EuGdV$_{2}$O$_{8}$ (No. 119) by r2SCAN -> ab-plane hole mass 12 m0, m$_{h}$* along c 20 m0
Sr(OH)2·H2O (Pmc21) by r2SCAN+rVV10 -> E above hull 0.0 meV/atom, crystal binding energy relative to isolated atoms 4.16 eV atom⁻¹, mass density 3.16 g/cm³
BaPu2Cl8 (Cm) by r2SCAN+U -> average QTAIM charge of Ba 1.67 e, average QTAIM charge of Pu 2.10 e, average QTAIM charge of Cl -0.73 e
MgZrPd$_{2}$Ag$_{2}$In$_{2}$ (No. 115) by r2SCAN -> color coordinate L* 75, CIELAB a* 5, CIELAB b* 4, CIELAB chroma C* 7
Co3Ni6Pt (P21/m) by r2SCAN -> saturation magnetic polarisation J$_{s}$ 1.13 T, Fermi-level spin polarization -74 %
La8CuGe5 (I-4) by r2SCAN -> germanium 4s occupation number per atom 1.4, mean energy of the filled germanium 4s states measured from the Fermi level -7.69 eV, germanium 4p occupation number per atom 3.0, mean energy of the filled germanium 4p states measured from the Fermi level -1.51 eV
Sr$_{4}$As (No. 221) by r2SCAN+rVV10 -> average QTAIM charge of Sr 0.56 e, average QTAIM charge of As -2.22 e
ScMnGa (No. 74) by r2SCAN -> imaginary part of the dielectric constant due to interband transitions at 0.5 eV 43, imaginary part of the dielectric constant due to interband transitions at 0.75 eV 33, imaginary part of the dielectric constant due to interband transitions at 1 eV 28, imaginary part of the dielectric constant due to interband transitions at 1.25 eV 27, imaginary part of the dielectric constant due to interband transitions at 1.5 eV 22, imaginary part of the dielectric constant due to interband transitions at 2 eV 15